Q: What does r2SCAN + SOC + a Boltzmann size-effect model give for InLu2Ni2 (space group Cmmm) (orientation-averaged, single crystal, totally diffuse boundaries (p = 0), setting with a < b) (remark: not checked against measurements; its bulk resistivity comes from a calculation that missed its lab check)?
A: The 295 K resistivity of a 5 nm-thick film is 38.9 μΩ-cm, the 295 K resistivity of a 10 nm-thick film is 29.4 μΩ-cm, the 295 K resistivity of a 20 nm-thick film is 24.5 μΩ-cm and the 295 K resistivity of a 50 nm-thick film is 21.7 μΩ-cm.